Calculated properties

r²SCAN predicts that GePb2Te3 (space group P-3m1) (remark: without LO-TO splitting) has a highest zone-center phonon of 139 cm-1. LDA gives CdHf3N4 (space group Pm-3m) (remark: without LO-TO splitting) a highest zone-center phonon of 554 cm-1.